According to r2SCAN ΔSCF on r2SCAN+rVV10 geometries, an O atom (bonded to H and C, and to Al of the surface) of intact adsorbed HCOOH on clean Al(111) (0.91 nm⁻² coverage) (remark: not checked against measurements) has an O 1s CLS with the bare substrate's work function added, vs. gaseous HCOOH (O site bonded to H and C) of -3.38 eV, an initial-state part of the O 1s shift (relative to O bonded to H and C in gaseous HCOOH, after adding the adsorbate-free surface's work function) of 0.13 eV and a final-state (screening) part of the O 1s shift (relative to O bonded to H and C in gaseous HCOOH, after adding the adsorbate-free surface's work function) of -3.51 eV.
At the PBEsol ΔSCF on HSE06 geometries level, an O atom (bonded to 2 Si at 1.62 to 1.68 Å with an angle of 161°; 3.4 Å from the defect's centre; 1.8 Å into the amorphous SiO2 from the interface) at a Ge dangling bond (backed by two Ge and one Si) (charge -1; 0.1 Å into the Si0.25Ge0.75 from the interface) in a stack of SiO2 on relaxed Si0.25Ge0.75(001) (remark: atoms' shifts narrowly missed their lab check; one small model of the interface; the alloy is an ordered stand-in) shows a change in the same atom's O 1s binding energy on introducing the defect of -0.65 eV, an initial-state contribution to the O 1s core-level shift relative to the same atom without the defect of -0.60 eV and a final-state (screening) contribution to the O 1s binding energy shift relative to the same atom in the defect-free structure of -0.05 eV.
At the r2SCAN ΔSCF on r2SCAN+rVV10 geometries level, an O atom (bonded to C and Hf, and to Zr of the surface; one of 2 alike) of intact adsorbed Hf(OMe)4 on monoclinic ZrO2(-111) hydroxylated to 4.5 bridged OH groups/nm² (0.75 nm⁻² coverage) (remark: not checked against measurements; a bond of the surface opens) shows an O 1s binding energy shift relative to O bonded to C and Hf in gas-phase Hf(OMe)4 of -0.66 eV, an initial-state part of the O 1s shift (relative to O bonded to C and Hf in gaseous Hf(OMe)4) of 0.66 eV and a final-state (screening) part of the O 1s shift (relative to O bonded to C and Hf in gaseous Hf(OMe)4) of -1.32 eV.
According to HSE06 ΔSCF on r2SCAN geometries, an O atom (neighbours Ga at 1.82 Å (which has 4 O), Zn at 1.93 Å (4 O), Ga at 1.93 Å (4 O); 2.91 Å from the defect) at an O vacancy (charge 0; the missing O was bonded to 2 In and 1 Ga; nearest metals Ga at 1.5 Å, In at 1.7 Å, In at 2.2 Å, Ga at 3.3 Å and Ga at 3.5 Å) in amorphous mixed oxide of indium, gallium and zinc in the atomic proportions 1:1:2 (remark: not checked against measurements; a learned potential made the glass) has a core-electron binding energy shift ΔCEBE of O 1s from the O mean in the defect-free film of 0.21 eV.
At the HSE06 ΔSCF level, an O atom (bonded to 2 Si at 1.64 to 1.65 Å with an angle of 144°; 2.0 Å from the defect's centre; 0.1 Å into the Si from the Si/SiO2 interface at the channel's upper face) at a Si dangling bond (backed by two Si and one O) with added F (charge 0; 0.1 Å into the amorphous SiO2 from the Si/SiO2 interface at the channel's upper face) in a stack of Si(001)-supported HfO2/SiO2 containing La dopants (remark: atoms' shifts narrowly missed their lab check; one small model of the interface) shows a change in the same atom's O 1s binding energy on introducing the defect of 0.17 eV.
According to r2SCAN ΔSCF on HSE06 geometries, an O atom (bonded to 1 Si at 1.60 Å and 1 Hf at 2.00 Å with an angle of 127°; 2.9 Å from the defect's centre; 1.2 Å into the amorphous SiO2 from the interface) at an O vacancy with added N (charge -1; 0.8 Å into the orthorhombic Hf0.5Zr0.5O2 from the interface) in a stack of o-phase Hf0.5Zr0.5O2(100) on an amorphous SiO2 layer (remark: atoms' shifts narrowly missed their lab check; one small model of the interface; the alloy is an ordered stand-in) has a change in the same atom's O 1s binding energy on introducing the defect of -0.28 eV.
At the HSE06 ΔSCF level, an O atom (bonded to 2 Si at 1.62 to 1.64 Å with an angle of 133°; 2.6 Å from the defect's centre; 1.5 Å into the amorphous SiO2 from the interface) at interstitial H (charge 0; spin moment 1 μB; 0.1 Å into the Si from the interface) in a stack of SiO2 film on the Si(001) substrate in model 2 (remark: atoms' shifts narrowly missed their lab check; one small model of the interface; the mean of any spin-split line) shows a change in the same atom's O 1s binding energy on introducing the defect of 0.16 eV.
At the LAK ΔSCF on r2SCAN geometries level, an O atom (bonded to 2 W at 2.02 to 2.12 Å, 1 Zr at 2.17 Å and 1 La at 2.49 Å; bonded to the added La; 1.4 Å outside the electrode's outer plane that the polarization points towards) at La on Zr's site (2.7 Å into the orthorhombic Hf0.5Zr0.5O2 from the electrode's outer plane that the polarization points towards) in a stack of o-phase Hf0.5Zr0.5O2 with W(001) top and bottom electrodes and 6.0 added O per nm² (remark: atoms' shifts narrowly missed their lab check; one small model of the interface; the stack has a lower, rebuilt form; includes a wider rearrangement of the stack) shows a change in the same atom's O 1s binding energy on introducing the defect of -0.43 eV.